Task: estimate the r2SCAN+rVV10 result for the band of the antisymmetric C-H stretch of CH3 bonded to N (4 modes per cell) at the reacting site after the step SiMe3(NMe2) → SiMe3* + NMe2* on pristine Au(111) slab (in-plane cell area of 1.2 nm²) (remark: such values missed their lab check in r2SCAN+rVV10; the real surface's full reconstruction is left out; the product may have lower forms).
Answer: min. harmonic freq. in the band 2994 cm⁻¹ and position of the band's highest-lying mode in the harmonic approximation 3008 cm⁻¹

Task: estimate the HSE06 on r2SCAN geometries result for an O atom (bonded to 2 In and 2 Zn; 2.83 Å from the defect) at an O vacancy with one H 3.8 Å away (charge -1; as H on metal; the missing O was bonded to 3 In and 1 Zn; the metals nearest to the vacant site are Zn at 1.8 Å, In at 1.8 Å, In at 2.2 Å, Zn at 2.9 Å and In at 3.2 Å) in amorphous In-Zn oxide (In:Zn = 2:1) (remark: such values missed their lab check; a learned potential made the glass; it may ionize in a larger cell; metals trap two of the electrons, and in HSE06 such forms are almost never as stable as charge +1).
Answer: NQCC C_Q for ¹⁷O -3.43 MHz

Q: What does vdW-DF2 give for EtSH adsorbed on bare TiC(100) (coverage 0.82 per nm², intact) (remark: the same calculation in r2SCAN+rVV10 missed its lab check; at best metastable, as a reacted form is lower in r2SCAN+rVV10)?
A: The electronic adsorption energy ΔE$_{ads}$, exothermic negative is -0.62 eV.

Task: estimate the TASK result for a near-interfacial V_Ge center in a GeO$_2$-on-Ge(001) stack (site in the amorphous GeO$_2$ film, 0.1 Å off interface 2, bonds to 1 germanium and 3 oxygen) (remark: one site in one model; shallow levels aren't counted; includes a wider rearrangement of the stack).
Answer: stable charge state throughout the Ge band gap 0.00 e